Simulation summary

When Hf1 S1 Sc1 (space group P4/nmm, No. 129) is calculated with SOGGA11, the E<sub>f</sub> is -1.27 eV/atom.